First-principles data

Within GGA-PBEsol, GaAuZr (Pnma, #62) is found to have a K0 of 148 GPa.
Zn3Hg4CdTe8 (Cmm2, #35) was studied in HSE06 hybrid DFT, where its computed maximum bandgap in the neighbourhood of the Fermi energy equals 0.831 eV and its computed highest occupied to lowest unoccupied eigenvalue gap equals 0.831 eV.
A (010) slab of AlBi2ScO6 (P21/c, #14) (5.6 Å thick) was studied in GGA-PBEsol, where its mean nearest-neighbour (NN) spacing equals 1.962 angstrom, its film thickness t from the outermost nuclear positions equals 4.806 angstrom and its min. internuclear distance equals 1.826 angstrom.
Ru substituting for Rh in KSrRhH6 (F-43m) (1 in 8) was studied in r2SCAN meta-GGA, where its net spin magnetic moment per cell equals 1 Bohr magnetons.
Within r²SCAN+D3(BJ), Cd2Hg2S2SeTe (Amm2) (remark: doubtful: it includes the strain energy of another functional's geometry) is found to have an E_form of -0.44 eV per atom.
Within HSE06 hybrid DFT, Ti3Hf4N7 (R3m, #160) is found to have a mean density of states in a window of roughly ±0.4 eV centred on EF of 0.300 states/eV per atom.
AuPtTi (P4/nmm, #129) was studied in TM, where its mean density of states in a window of roughly ±0.2 eV centred on EF equals 0.413 states/eV per atom.
Ti incorporated on the Ge sublattice (Ti_Ge) in chalcopyrite ZnGeP2 (I-42d, #122) (substituted fraction x = 1/8) was studied in HSE06 hybrid DFT, where its computed maximum bandgap in the neighbourhood of the Fermi energy equals 1.586 eV and its computed highest occupied to lowest unoccupied eigenvalue gap equals 1.586 eV. In experiments on undoped ZnGeP2 (chalcopyrite, I-42d), the band gap is 2.2 eV (0 K, direct).
Ir6MoTa5 (Cm, #8) (middle dopant pair) was studied in r²SCAN+SOC (remark: doubtful: it includes the strain energy of another functional's geometry), where its defect pairing energy (negative when pairing is favourable) equals 0.060 eV.
I incorporated on the Te sublattice (I_Te) in VSiTe (P4/nmm, #129) (substituted fraction x = 1/8) was studied in rVV10, where its mean density of states in a window of roughly ±0.4 eV centred on EF equals 0.661 states/eV per atom.
Within HISS, a (001) slab of BiNiSe (P213, #198) (6.1 Å thick) is found to have a computed Eg of 0.57 eV.
SnRhIr (Pnma, #62) was studied in r2SCAN meta-GGA, where its calculated density equals 14.44 g/cm^3, its mean nearest-neighbour (NN) spacing equals 2.675 angstrom, its a-axis length equals 5.605 angstrom, its lattice constant b equals 4.170 angstrom, its unit-cell edge length c equals 8.147 angstrom and its mean Rh–neighbor distance (13 nearest neighbors) equals 2.879 angstrom.
Within MVS, a neutral Mg vacancy (site 1 of 2) in Mg2Zn2Se3Te (Cm) (32-atom cell) (remark: doubtful: the moment doesn't fit the electron count, so bands are partly filled on this k-mesh) is found to have a net spin magnetic moment per cell of 1.641 Bohr magnetons and a highest spin moment of any atom of 0.449 Bohr magnetons.
A (110) slab of Rb2TeSe2 (Cmc21, #36) (12.7 Å thick) was studied in MS0, where its E_vac − E_CBM equals 2.58 eV.
A 2D sheet of PbI2 (P3m1, #156) (4L) was studied in r2SCAN meta-GGA, where its IP equals 6.42 eV.
A (10-11) slab of hexagonal TiB2 (6.1 Å thick) was studied in HSE12s, where its mean density of states in a window of roughly ±0.2 eV centred on EF equals 0.268 states/eV per atom.